When cubic Ar₂F₆MoSr (space group #225) is calculated with r²SCAN+U (remark: the magnetic order is undecided), the largest atomic moment is 1.11 μB, the magnetisation is 0.00 T and the lead of parallel spins over the best other order is 0.0 meV per magnetic atom.
We ran PBE on TiNbVMo (space group F-43m) and found that its largest atomic moment is 1.21 μB, its magnetisation is 0.00 T, its size of the spin polarisation at Fermi level is 0.0 % and its lead of parallel spins over the best other order is -23 meV per magnetic atom.
When triclinic LiO₂V (space group #2) is calculated with r²SCAN+U, the largest atomic moment is 1.48 μB, the magnetisation is 0.00 T and the lead of parallel spins over the best other order is -59 meV per magnetic atom.
We ran r2SCAN on hexagonal Ba₂NiO₆Tc (space group #186) and found that its largest atomic moment is 1.59 μB, its magnetisation is 0.26 T and its lead of parallel spins over the best other order is 6 meV per magnetic atom.